DFT results

Calculations on a substitutional Cd impurity at the Ga site in ordered BaGa0.5Al0.5 (R3m, No. 160) (1 out of 7) with r²SCAN+SOC yield an electronic DOS in a window of about ±0.4 eV centered on the Fermi energy of 0.803 states/eV per atom.
Calculations on K2AgCuF6 (I4/mmm) with r²SCAN yield an electronic DOS in a window of about ±0.4 eV centered on the Fermi energy of 0.328 states/eV per atom.
Calculations on a substitutional Re impurity at the Mo site (site 2 of 2) in WTiMo2S8 (Pmm2, No. 25) (1 out of 4) with GFN1-xTB (tight binding) (remark: doubtful: it relaxed to a cell whose proportions differ from the given one's by over 8%) yield an electronic DOS in a window of about ±0.4 eV centered on the Fermi energy of 0.389 states/eV per atom.
Calculations on neutral Pt on the Zr site (site 1 of 2) in Zr2SnPtSe8 (P3m1, No. 156) (supercell size: 36 atoms) with rVV10 yield an electronic DOS in a window of about ±0.4 eV centered on the Fermi energy of 0.209 states/eV per atom.
With r²SCAN, we obtain for a neutral Nb vacancy (next to 4 Nb and 4 W) in ordered NbW0.5Mo0.5 (F-43m, No. 216) (supercell size: 32 atoms) an electronic DOS in a window of about ±0.4 eV centered on the Fermi energy of 0.713 states/eV per atom.
With TM, we obtain for Pt3Al (P4/mbm, No. 127) an electronic DOS in a window of about ±0.4 eV centered on the Fermi energy of 0.528 states/eV per atom.
With AM05, we obtain for B2 NiMn (Pm-3m, No. 221) an electronic DOS in a window of about ±0.4 eV centered on the Fermi energy of 0.788 states/eV per atom, a spin polarisation near the Fermi level of -41.31 % and a maximum site-projected spin moment of 3.308 Bohr magnetons.
With r²SCAN-L, we obtain for Yb2Pd3Ir (R-3m, No. 166) an electronic DOS in a window of about ±0.4 eV centered on the Fermi energy of 0.505 states/eV per atom.
Calculations on YPd2Bi (P4/mmm, No. 123) with MS0 yield an electronic DOS in a window of about ±0.4 eV centered on the Fermi energy of 0.497 states/eV per atom.
Calculations on a neutral S vacancy (site 4 of 6) in ordered SnS1.5Te0.5 (P3m1, No. 156) (supercell size: 48 atoms) with HSE06+D3(BJ) yield an electronic DOS in a window of about ±0.4 eV centered on the Fermi energy of 0.155 states/eV per atom.
Calculations on BaYP2O8 (P-3m1, No. 164) with HSE yield an electronic DOS in a window of about ±0.4 eV centered on the Fermi energy of 0.668 states/eV per atom.
Calculations on a substitutional In impurity at the Au site in BaAuSn3 (I4mm, No. 107) (1 out of 5) with GGA-PBEsol yield an electronic DOS in a window of about ±0.4 eV centered on the Fermi energy of 0.352 states/eV per atom.
Calculations on Sn2CdSeTe2 (C2, No. 5) with GGA-PBEsol yield an electronic DOS in a window of about ±0.4 eV centered on the Fermi energy of 0.241 states/eV per atom.
Calculations on a substitutional Sb impurity at the Ni site in V3Ni (Pm-3n, No. 223) (1 out of 8) with r²SCAN+rVV10 yield an electronic DOS in a window of about ±0.4 eV centered on the Fermi energy of 1.202 states/eV per atom.
Calculations on a substitutional Hg impurity at the Ga site in Fe3Ga2 (R-3m, No. 166) (1 out of 14) with TM yield an electronic DOS in a window of about ±0.4 eV centered on the Fermi energy of 0.628 states/eV per atom, a spin polarisation near the Fermi level of -31.16 %, a net spin magnetisation per cell of 45.7 Bohr magnetons and a maximum site-projected spin moment of 2.363 Bohr magnetons.
Calculations on Ti8Si2C3N3 (P-3m1) with WC yield an electronic DOS in a window of about ±0.4 eV centered on the Fermi energy of 0.322 states/eV per atom.
With GGA-PBEsol, we obtain for CrPt6In (P4/mmm, No. 123) an electronic DOS in a window of about ±0.4 eV centered on the Fermi energy of 0.922 states/eV per atom, a spin polarisation near the Fermi level of 43.92 % and a maximum site-projected spin moment of 2.492 Bohr magnetons.
Calculations on a substitutional N impurity at the Se site in Pt2AgSe4 (I41/amd, No. 141) (1 out of 16) with r²SCAN yield an electronic DOS in a window of about ±0.4 eV centered on the Fermi energy of 0.407 states/eV per atom.
Calculations on TaMo3S7Te (P3m1, No. 156) with r²SCAN+rVV10 yield an electronic DOS in a window of about ±0.4 eV centered on the Fermi energy of 0.220 states/eV per atom.
With rev-vdW-DF2, we obtain for a substitutional In impurity at the Mg site (next to 2 Ag, 9 Mg and 3 Rh) in Mg3RhAg (C2/c, No. 15) (1 out of 18) an electronic DOS in a window of about ±0.4 eV centered on the Fermi energy of 0.406 states/eV per atom.
Calculations on neutral Cu on the Ga site (8-fold site) in Ir4CuGa3 (I4/mmm, No. 139) (supercell size: 32 atoms) with r²SCAN yield an electronic DOS in a window of about ±0.4 eV centered on the Fermi energy of 0.485 states/eV per atom.
Calculations on Co3In2O8 (C2/m) with r²SCAN yield an electronic DOS in a window of about ±0.4 eV centered on the Fermi energy of 0.433 states/eV per atom, a spin polarisation near the Fermi level of -51.85 %, a modulus of rigidity (Hill average) of 75.99 GPa, a Young's modulus E in the Hill approximation of 202.7 GPa, a maximum site-projected spin moment of 0.328 Bohr magnetons and a Poisson's ratio from the Hill-averaged bulk and shear moduli of 0.334.
With HSE, we obtain for a neutral Pt vacancy in LaPtInGa2 (P4/nmm) (30-atom cell) an electronic DOS in a window of about ±0.4 eV centered on the Fermi energy of 0.344 states/eV per atom.
Calculations on D019 Ti3In (P63/mmc) with r²SCAN yield an electronic DOS in a window of about ±0.4 eV centered on the Fermi energy of 1.077 states/eV per atom.